Compound, Space group, System, Functional, Remark, Result
intermetallic YCu4, "I4/mmm, tetragonal", -, PET-OMAD-S (machine-learned potential), -, volume per atom 15 Å^3/atom
scandium zirconium nitride ScZr5N6, "C2/m, monoclinic", "Sn atom occupying a Zr lattice site (site 3 of 3), 1 in 15", hybrid DFT (HSE06), -, substitutional energy 6.5 eV
zinc bromide ZnBr2, -, "neutral vacancy on the Br sublattice in a sheet, 36-atom cell, Zn-rich", DFT (PBEsol), -, defect formation enthalpy ΔHf 2.4 eV
lithium iron chloride LiFeCl4, "I-4, tetragonal", "(100) surface, 8.4 Å film", DFT (PBEsol), -, net spin moment 0.8 μ_B/atom
cobalt gallium selenide Co4GaSe8, "F-43m, cubic", "(001) surface, 5.0 Å film", DFT (PBEsol), -, E_surf 0.3 J/m2
ordered In0.5Al0.5P0.5As0.5(010) surface, "Pmm2, orthorhombic", 10.2 Å film, DFT (LDA), -, computed minimum direct band gap 1.234 eV
molybdenum nickel boride MoNiB2, "P2_1/m, monoclinic", "neutral vacancy on the Ni sublattice, 32-atom cell", hybrid DFT (HSE06), -, density of states N(E) averaged over approximately EF ± 0.4 eV 0.216 states/eV per atom
Mn2Co4AlGe, R-3m, "Cd substituting for Mn, 1 in 8", SevenNet-0 (machine-learned potential), -, substitutional energy 1.8 eV
L12 Pd3Sn, -, "W atom occupying a Sn lattice site, 1 in 8", optB88-vdW, doubtful: it includes the strain energy of another functional's geometry, substitutional energy 2.1 eV
OsSbTe, "P2_1/c, monoclinic", "Ir atom occupying an Os lattice site, 1 in 16", MGGAC, -, computed largest Eg near the Fermi energy 0.639 eV; computed HOMO-LUMO energy gap ΔEHL 0.000 eV
magnesium cadmium zinc telluride MgCd4ZnTe6, "P3m1, trigonal", "Tl atom occupying a Cd lattice site (site 3 of 4), 1 in 12", r2SCAN+D3(BJ)-ATM, doubtful, total spin moment per cell 0.333 Bohr magnetons; largest on-site spin moment 0.059 Bohr magnetons
In6NSb2PAs2, "Cm, monoclinic", -, PET-MAD-S 1.6 (machine-learned potential), -, volume per atom 27 Å^3/atom
ordered Ga0.5Al0.5P, "P2_1/m, monoclinic", -, DFT (r2SCAN), -, volume per atom 21 Å^3/atom
ordered Cd0.25Hg0.75Te, "Amm2, orthorhombic", "Bi atom occupying a Hg lattice site (site 1 of 2), 1 in 12", hybrid DFT (HSE06), doubtful: it includes the strain energy of another functional's geometry, substitutional energy 1.4 eV
intermetallic Mn4RhCo3, "I4/mmm, tetragonal", -, BEEF-vdW, -, net spin moment 2.0 μ_B/atom
intermetallic LaTa2Ru3(110) surface, "P4/mmm, tetragonal", 4.4 Å film, DFT (PBEsol), -, E_surf 1.9 J/m2
intermetallic Sr5InGa5, "P-6m2, hexagonal", -, DFT (r2SCAN), -, density of states N(E) averaged over approximately EF ± 0.4 eV 0.514 states/eV per atom
barium scandium arsenide BaScAs, "P4/nmm, tetragonal", "(101) surface, 15.9 Å film", DFT (PBEsol), -, E_surf 0.9 J/m2
uranium molybdenum nitride UMoN4, "P4/mmm, tetragonal", -, DFT (PBEsol), -, volume per atom 11 Å^3/atom
intermetallic Sc4Pt2CuZn, "C2/m, monoclinic", -, HISS+SOC, -, computed energy gap 0.0 eV
yttrium ruthenium antimonide Y6RuSb2, "P-62m, hexagonal", "(10-10) surface, 14.1 Å film", DFT (r2SCAN), -, E_surf 0.8 J/m2
potassium tantalum oxide KTaO3, "Pm-3m, cubic", "Ir atom occupying a Ta lattice site, 1 in 7", MS0, -, total spin moment per cell 2 Bohr magnetons; largest on-site spin moment 1.046 Bohr magnetons
ordered KAl0.5Ga0.5Se2, "C2, monoclinic", -, DFT (r2SCAN), -, heat of formation -1.2 eV atom⁻¹
scheelite-type SrMoO4, I41/a, "Gd substituting for Sr, 1 in 4", DFT (PBEsol), -, substitutional energy 0.1 eV